Simulation summary

crystal  space group  case  functional  result
Ni3Ti-type TiPt₃  -  Au substitutional on Pt (Au_Pt) (site 1 of 2), 8.33% Au  HSE06  electronic DOS in a window of about ±0.4 eV centered on the Fermi energy 0.311 states/eV per atom
Na2TlNbO4  I-42m  (100) surface, 5.9 Å film  MACE-MPA-0 (machine-learned potential)  surface energy γ 0.4 J m-2
Zr3CP  Cmcm  -  r2SCAN+SOC  electronic DOS in a window of about ±0.4 eV centered on the Fermi energy 0.415 states/eV per atom
Cu₂MnSiS₄  Pmn2₁, #31  neutral Mn monovacancy (V_Mn), 32-atom cell  r2SCAN+rVV10  cell spin magnetic moment 13 μ_B; max. atomic spin moment m_s 4.285 μ_B
In2GaP2As  Cm  (010) surface, 6.1 Å film  HSE06  ionization potential (IP) 5.5 eV
Cr₄SnS₈  F4̄3m, #216  -  r²SCAN  mean atomic volume 20 A^3/atom
(110)-oriented Co₃Zn surface  P4/mmm, #123  7.1 Å film  r²SCAN  vacuum work function 4.4 eV
Ba7Ca  Fm-3m  neutral Ba vacancy (next to 10 Ba and 2 Ca), 32-atom cell, Ba-rich  SevenNet-0 (machine-learned potential)  defect formation energy 0.2 eV